DFT results

We ran r²SCAN on intermetallic Sc2MgRh3 (P4/mmm) and found that its interband ε2 (3 eV) is 7.6 and its interband ε2 (5 eV) is 13.
When intermetallic La4Pd (I4/m) is calculated with r²SCAN, the interband ε2 (3 eV) is 9.6 and the interband ε2 (5 eV) is 5.1.
When intermetallic YPt4CuAl2 (R-3m) is calculated with r²SCAN, the interband ε2 (3 eV) is 10 and the interband ε2 (5 eV) is 6.9.
When the lanthanum zirconium rhodium germanide La2ZrRh4Ge3 (P-4m2) is calculated with r²SCAN, the interband ε2 (0.5 eV) is 38, the interband ε2 (0.75 eV) is 42, the interband ε2 (1 eV) is 31, the interband ε2 (1.25 eV) is 25, the interband ε2 (1.5 eV) is 17 and the interband ε2 (2 eV) is 17.